Simulation summary

When YMg14Ga [P-6m2] is calculated with r2SCAN, the width of the hyperbolic frequency range is 0.00 eV and the mean imaginary dielectric constant ε₂ due to interband transitions at wavelengths of 800 to 2500 nm is 78. When BaSc3(BO3)4 [R32] is calculated with r2SCAN, the logarithmic volume derivative of the magnetic moment is 0.60 and the bulk modulus is 124 GPa. We ran r2SCAN on La3Pt4Zn4 [Immm] and found that its average La Bader charge is 1.58 e, its average Pt Bader charge is -1.39 e and its average Zn Bader charge is 0.20 e. We ran r2SCAN+rVV10 on Cs2KInCl5 [Cmc2_1] and found that its In NQCC (absolute value) is 69.8 MHz and its highest nuclear quadrupole resonance frequency of indium is 11.3 MHz. We ran r2SCAN on PdAu2Zn6 [C2/m] and found that its unscreened Drude plasma energy is 7.07 eV, its lowest of the three principal unscreened plasma energies is 5.79 eV, its lowest plasmon energy is 11.64 eV, its plasmonic quality factor −ε1/ε2 at 633 nm is 0.58, its solar-weighted absorptance of an optically thick sample is 27 % and its luminous transmittance T_lum for a 10 nm thin film is 19 %. We ran r2SCAN+rVV10 on C6H5CuN4O2S [P2_1/c] and found that its energy separation between the two highest valence bands is 0.00 eV. We ran r2SCAN+rVV10 on Pu2OSeBr2 [Pmc2_1] and found that its atomic volume is 26.6 Å³/atom. We ran r2SCAN+rVV10 on RbScGeCl6 [P312] and found that its convex hull distance ΔE_hull is 39 meV atom⁻¹, its E_coh per atom is 3.83 eV/atom and its density is 2.52 g/cm3.